PBEsol on HSE06 geometries run on amorphous Al2O3 on an amorphous In3GaZn2O8 substrate, O vacancy with added 2 H (charge +2; 2.0 Å into the amorphous In3GaZn2O8 from the interface; nearest its centre are H at 1.2 Å, O at 1.2 Å and H at 1.3 Å) in a stack (remark: atoms' shifts narrowly missed their lab check; one small model of the interface; includes a wider rearrangement of the stack; the passivant doesn't stay bonded at the defect) finished: defect-induced O 1s BE shift in the initial-state approximation (one atom, 3.6 Å from the defect center) = 0.26 eV, defect-induced Al 2p BE shift in the initial-state approximation (one atom, 3.6 Å from the defect center) = 0.32 eV, defect-induced Zn 2p BE shift in the initial-state approximation (one atom, 3.7 Å from the defect center) = 0.60 eV, defect-induced Zn 2p BE shift in the initial-state approximation (one atom, 3.9 Å from the defect center) = 0.36 eV, defect-induced O 1s XPS binding energy shift in the initial-state approximation for the one atom of the lower-valued of 2 types located 4.0 Å from the center of the defect = 0.41 eV, initial-state contribution to the defect-induced O 1s binding-energy shift ΔEB of an individual atom 4.0 Å from the defect center (algebraically higher of 2 distinct shifts at that distance) = 1.02 eV
PBEsol on r²SCAN geometries run on stack of HfO2 (monoclinic, (010) orientation) between TiN(001) electrodes with its oxygen content raised by 7.5 atoms/nm², O vacancy (4.4 Å into the monoclinic HfO2(010) from the electrode's outer plane; nearest its centre are O at 2.0 Å, O at 2.1 Å and Hf at 2.2 Å) in a stack (remark: atoms' shifts narrowly missed their lab check; one small model of the interface) finished: defect-induced O 1s XPS binding energy shift in the initial-state approximation for the one atom of the lower-valued of 2 types located 3.3 Å from the center of the defect = 0.12 eV, initial-state contribution to the defect-induced O 1s binding-energy shift ΔEB of an individual atom 3.3 Å from the defect center (algebraically higher of 2 distinct shifts at that distance) = 0.26 eV, defect-induced O 1s BE shift in the initial-state approximation (one atom, 3.4 Å from the defect center) = 0.19 eV, defect-induced Hf 4f BE shift in the initial-state approximation (one atom, 3.6 Å from the defect center) = 0.33 eV
PBEsol on HSE06 geometries run on SiO2/Si0.75Ge0.25(001) strained to Si, interstitial H (charge +1; 1.4 Å into the amorphous SiO2 from the interface; nearest its centre are H at 0.0 Å, O at 1.0 Å and O at 2.3 Å) in a stack (remark: atoms' shifts narrowly missed their lab check; one small model of the interface; the alloy is an ordered stand-in) finished: defect-induced O 1s BE shift in the initial-state approximation (one atom, 1.0 Å from the defect center) = 2.99 eV, defect-induced O 1s BE shift in the initial-state approximation (one atom, 2.3 Å from the defect center) = 0.77 eV, defect-induced Si 2p BE shift in the initial-state approximation (one atom, 2.4 Å from the defect center) = 1.20 eV, defect-induced Si 2p BE shift in the initial-state approximation (one atom, 2.5 Å from the defect center) = 0.92 eV, defect-induced O 1s XPS binding energy shift in the initial-state approximation for the one atom of the lower-valued of 2 types located 2.9 Å from the center of the defect = 0.48 eV, initial-state contribution to the defect-induced O 1s binding-energy shift ΔEB of an individual atom 2.9 Å from the defect center (algebraically higher of 2 distinct shifts at that distance) = 0.88 eV
PBEsol on HSE06+D3(BJ) geometries run on a-HfO2/1L-MoS2 heterostructure, O dangling bond (backed by two Hf) (charge -1; 1.2 Å into the amorphous HfO2 from the interface; nearest its centre are O at 0.0 Å, Hf at 1.9 Å and Hf at 2.0 Å) in a stack (remark: atoms' shifts narrowly missed their lab check; one small model of the interface) finished: defect-induced O 1s BE shift in the initial-state approximation (one atom, 3.8 Å from the defect center) = -0.37 eV, defect-induced O 1s BE shift in the initial-state approximation (one atom, 3.9 Å from the defect center) = -0.13 eV, defect-induced Hf 4f BE shift in the initial-state approximation (one atom, 4.0 Å from the defect center) = -0.19 eV